First-principles data

When orthorhombic HfIrSi(012) in Pnma, No. 62 is calculated with r²SCAN, the electron work function is 4.06 eV.
When Si: silicon with 2 C and 2 O added, structure 95db83 is calculated with our DFT code (PBEsol), the E − E_start is -1.83 eV.
We ran GGA-PBE on B2 LiMg in Pm-3m and found that its V/N is 20.2 Å^3/atom.
When 4 µm of 2H-GaN, doped to 4e15 cm⁻³ is calculated with VASP (PBE), the BV is 669 V, the maximum field strength at breakdown is 1.83 MV/cm, the log₁₀ J_tun at breakdown is -2.50 A/cm², the field at which an electron creates 10⁴ electron–hole pairs per centimetre travelled is 2.46 MV/cm and the electron drift speed at breakdown is 1.14 10⁷ cm/s.
We ran r²SCAN on orthorhombic Y₂ZrSe₅ in Pnma, No. 62 and found that its formation enthalpy is -1.92 eV/atom.
We ran r²SCAN on rhombohedral RbKAl₂Ge₂ in R3m, No. 160 and found that its V/N is 33.3 Å^3/atom.
We ran r2SCAN+rVV10 on orthorhombic LiBaIn₂I₅ in Cmc2₁, No. 36 and found that its computed minimum direct band gap is 2.44 eV.
We ran r2SCAN+rVV10 on trigonal CaAlGeH in P3m1, No. 156 and found that its V/N is 17.5 Å^3/atom.